Q: What does DFT (PBEsol) give for monoclinic Br4 Cl2 Cs1 Sb1 Zn1 in C2?
A: The effective mass of electrons is 1.03 mₑ.

Task: estimate the DFT (PBEsol) result for CdZn3S3Se in R3m (on the lattice of MgZn3S3Se) (remark: doubtful).
Answer: ε∞ (isotropic average) 6.459 and n∞ (orientational average) 2.541

Q: What does SevenNet-0 (machine-learned potential) give for rhombohedral Cd1 In2 O6 Zn2 in R3m (remark: without LO-TO splitting)?
A: The ω_max(Γ) is 613 cm^-1.

Q: What does HLE16 give for rhombohedral Cd3 Hg2 Se2 Te3 in R3m (remark: doubtful: the gap is so narrow that the bands may be inverted)?
A: The effective mass of electrons is 0.06 mₑ.

Task: estimate the DFT (PBEsol) result for cubic ordered Hf0.75Zr0.25C in Pm-3m.
Answer: formation energy per atom -1.0 eV/atom

Q: What does r²SCAN+SOC give for ilmenite-type MnNiO3 ((0001) biaxial strain, ε = -3%)?
A: The net magnetization is 0.2 μB/atom.
Measurements on unstrained MnNiO3 (R-3) find a saturation moment per atom of 0.088 μB (298 K, room temperature, not ground state).

Q: What does DFT (r2SCAN) give for monoclinic O3 Pb1 Zr1 in P2_1/m?
A: The average distance from Zr to its 5 nearest neighbors is 2.123 Å.

Task: estimate the HISS result for tetragonal Al1 Fe1 Mn2 in P4/mmm (constrained to the Mn2FeGa lattice) (remark: doubtful: it relaxed to a cell whose proportions differ from the given one's by over 8%).
Answer: calculated Eg 0.0 eV

Q: What does r²SCAN+rVV10 give for monoclinic Ag1 Al6 Cu1 Ti4 in C2/m?
A: The calculated Eg is 0.0 eV.

Q: What does hybrid DFT (HSE06) give for trigonal In1 Li1 Te2 in P-3m1 (uniaxial ε_[11-20] = +1.5%, ε⊥ = 0)?
A: The calculated Eg is 0.8 eV.
Experiment gives unstrained In1 Li1 Te2 (tetragonal, I-42d) a band gap of 1.5 eV (direct).

Q: What does DFT (r2SCAN) give for RbSiH2 in C2 (+1% biaxial strain in the (100) plane)?
A: The softest optical mode frequency at q = 0 (negative if unstable) is 55.62 cm^-1, the ε∞ (isotropic average) is 3.159 and the n∞ (orientational average) is 1.777.

Q: What does DFT (r2SCAN) give for CV2 in P-3m1 (+1.8% shear strain between [0001] and [1-100])?
A: The avg. NN distance rNN is 2.017 Å, the shortest bond length from C to its first coordination sphere is 2.017 Å and the maximum distance from C to its first-shell neighbors is 2.018 Å.

Task: estimate the hybrid DFT (HSE06) result for hexagonal Cu2 Ga1 Ti1 in P6_3/mmc.
Answer: atomic volume 14 Å³/atom

Task: estimate the hybrid DFT (HSE06) result for orthorhombic O6 Pd1 Pt2 Sr1 in Cmmm (+4.5% biaxial strain parallel to (100), zero out-of-plane strain) (remark: doubtful).
Answer: calculated minimum direct band gap 1.309 eV

Q: What does TM give for orthorhombic F5 Ga1 K1 Rb1 in Pmmm?
A: The atomic volume is 17 Å³/atom.

Task: estimate the hybrid DFT (HSE06) result for rhombohedral Au4 Ca1 Sb2 in R-3m.
Answer: calculated Eg 0.0 eV

Task: estimate the DFT (r2SCAN) result for orthorhombic Pb2 S1 Se2 Zn1 in Imm2.
Answer: static dielectric constant κ 18

Task: estimate the DFT (PBEsol) result for Ta4ZrTi3Si4 in C2/m (remark: doubtful: it relaxed to a cell whose proportions differ from the given one's by over 8%).
Answer: polycrystalline longitudinal sound velocity 5.511 km/s, S-wave velocity of the polycrystalline material 2.907 km/s and Debye temperature from elastic wave velocities 385.9 K

Q: What does DFT (LDA) give for rhombohedral Bi1 P3 S2 Te4 in R3m?
A: The formation energy per atom is 0.0 eV/atom.

Task: estimate the DD-r²SCANH result for triclinic Au2 Cl3 Hg1 I1 in P1.
Answer: calculated Eg 2.6 eV

Q: What does DFT (r2SCAN) give for Li2AlBS4 in I-4?
A: The formation energy per atom is -1.2 eV/atom.

Task: estimate the DFT (r2SCAN) result for trigonal Al1 Ga3 N3 P1 in P3m1.
Answer: mass density 4.847 g cm⁻³, avg. NN distance rNN 1.975 Å, cell parameter a 3.329 Å, cell length c 11.04 Å and mean radius of the first coordination shell around the gallium site 2.002 Å

Task: estimate the DFT (r2SCAN) result for cubic ordered CoGa0.5Al0.5 in Fm-3m.
Answer: atomic volume 11 Å³/atom

Task: estimate the PET-OMat-S (machine-learned potential) result for tetragonal Ir1 Ru1 Sr4 in P4/mmm (remark: doubtful: the cell and its end members may not have kept one structure).
Answer: E_mix (ref. Sr2Ir and Sr2Ru, both Fm-3m) -4.895 meV atom⁻¹